Computed values

Calculations on TaWMo4 [P-3m1] with DFT-PBEsol yield a theoretical band-gap energy of 0.00 eV. Calculations on Au3 Si1 [P6₃/mmc] with r2SCAN-L yield a ΔEf of 0.25 eV per atom. With DFT-PBEsol, we obtain for Ir1 Mn1 Ni1 V1 [Pmmm] (+2% uniaxial strain along [100], other dimensions held) (remark: doubtful; without LO-TO splitting) a highest optical phonon frequency at Γ of 256 1/cm. Calculations on Au1 Cu4 Li5 [Cmmm] with DFT-HSE06 yield a ΔEf of -0.14 eV per atom. Calculations on chalcopyrite MgSnSb₂ with r2SCAN+D3(BJ) yield a theoretical smallest valence-to-conduction band gap at the same k-point of 0.736 eV. With DFT-PBEsol, we obtain for Cr4 Ga1 Pd1 S8 [F-43m] (remark: without LO-TO splitting) a highest optical phonon frequency at Γ of 419 1/cm. Calculations on CdRuNiPb [F-43m] with SevenNet-0 (machine-learned potential) yield a G_Hill of 22.87 GPa, a polycrystalline Young's modulus (Hill) of 64.72 GPa, a C11 of 140.7 GPa, a C12 of 119.8 GPa, a C44 of 38.47 GPa and a Hill-averaged Poisson ratio of 0.415. Calculations on Cd6 S1 Se7 Zn2 [P3m1] (+4.5% biaxial strain in the (0001) plane) with BEEF-vdW yield an energy relative to the unstrained structure of 24.37 meV atom⁻¹ and a mean biaxial stress (tension positive) of 3.039 GPa.